1. amorphous Ga-Zn oxide (Ga:Zn = 5:1), O atom (bonded to 3 Ga; 1.42 Å from the defect) at an O vacancy (charge +2; the missing O was bonded to 3 Ga; nearest metals Ga at 1.6 Å, Ga at 2.2 Å, Ga at 2.6 Å, Ga at 3.3 Å and Ga at 3.4 Å): HSE06 on r²SCAN geometries (remark: such values missed their lab check; a learned potential made the glass; includes a lasting rearrangement of the glass) NQCC C_Q for ¹⁷O 5.91 MHz